Calculated properties

Sn2Si4C5Ge (space group P3m1, trigonal), Bi_Si defect (site 4 of 4), 25% Bi doping | r2SCAN | density of electronic states g(E) within roughly 0.4 eV on either side of the Fermi level 0.055 states/eV per atom
InAlTe3 (space group R-3, rhombohedral), Sn_Al defect, 1 out of 6 | PBEsol | density of electronic states g(E) within roughly 0.4 eV on either side of the Fermi level 0.165 states/eV per atom
Fe2NiAl3 (space group P-3m1) | PBE (remark: doubtful) | density of electronic states g(E) within roughly 0.4 eV on either side of the Fermi level 0.562 states/eV per atom
ZrSeTe (space group P3m1, trigonal) | revTPSS | density of electronic states g(E) within roughly 0.4 eV on either side of the Fermi level 0.258 states/eV per atom
A15 V3Si (space group Pm-3n), neutral Si vacancy, 32-atom cell | PBE (remark: doubtful: the average over energy may be far from the value at the Fermi level itself, and can even change the other way) | density of electronic states g(E) within roughly 0.4 eV on either side of the Fermi level 1.277 states/eV per atom
BaSrAlGa7 (space group Cm, monoclinic) | PBE+D3(BJ) | density of electronic states g(E) within roughly 0.4 eV on either side of the Fermi level 0.281 states/eV per atom
Fe2CoPd (space group P4/mmm), Cu substituting for Co, 25% Cu | PBE | density of electronic states g(E) within roughly 0.4 eV on either side of the Fermi level 0.808 states/eV per atom | degree of spin polarisation around EF -59.42 % | net magnetic moment of the simulation cell (spin only) 28.94 Bohr magnetons | largest atomic spin magnetic moment 2.844 Bohr magnetons
In4NAs2Sb (space group Pmm2, orthorhombic), C_As defect (site 1 of 2), 12.5% C doping | PBEsol | density of electronic states g(E) within roughly 0.4 eV on either side of the Fermi level 0.183 states/eV per atom
Nb3CN2 (space group P-6m2), neutral C-on-N antisite, 24-atom cell | rev-vdW-DF2 | density of electronic states g(E) within roughly 0.4 eV on either side of the Fermi level 0.435 states/eV per atom
SiSn (space group R3m, rhombohedral), P_Si defect (next to 4 Sn), 25% P doping | AM05 | density of electronic states g(E) within roughly 0.4 eV on either side of the Fermi level 0.199 states/eV per atom
AgAl (space group P-6m2, hexagonal), neutral V_Ag defect, 36-atom simulation cell, +0.8% equibiaxial strain parallel to (0001) | PBEsol (remark: doubtful) | density of electronic states g(E) within roughly 0.4 eV on either side of the Fermi level 0.250 states/eV per atom
Ag5CuSn2 (space group Pm, monoclinic), Li_Ag defect (site 1 of 5), 1 out of 20 | PBE | density of electronic states g(E) within roughly 0.4 eV on either side of the Fermi level 0.262 states/eV per atom